{"compound": "AsPSnZn", "space_group": "No. 160", "method": "HSE06", "volume [Å^3/atom]": 24.2}
{"compound": "Pb7Si3", "space_group": "No. 160", "method": "HISS", "average DOS within approximately ±0.2 eV of the Fermi level [states/eV per atom]": 0.296}
{"compound": "BaCd2C3N6", "space_group": "C2/m", "method": "LDA", "remark": "doubtful: it includes the strain energy of another functional's geometry", "E_form [eV per atom]": -0.32}
{"compound": "Cd2ZnZr2", "space_group": "No. 139", "method": "r²SCAN+rVV10", "average DOS within approximately ±0.2 eV of the Fermi level [states/eV per atom]": 0.670}
{"compound": "Li2RaS4Si", "space_group": "No. 121", "method": "PET-MAD-S 1.6 (machine-learned potential)", "lowest Γ-point phonon frequency excluding acoustic modes (imaginary reported as negative) [1/cm]": 63.98}
{"compound": "NbO5V", "space_group": "No. 62", "method": "r2SCAN", "lowest Γ-point phonon frequency excluding acoustic modes (imaginary reported as negative) [1/cm]": -39.82}
{"compound": "Au2Be", "space_group": "No. 139", "method": "r2SCAN", "volume [Å^3/atom]": 14.3}
{"compound": "B1 cadmium selenide", "system": "under biaxial strain of +2% in the (001) plane", "method": "HSE12", "strain-induced change in total energy [meV atom⁻¹]": 6.786, "half-trace of the in-plane stress tensor (compression negative) [GPa]": 2.251}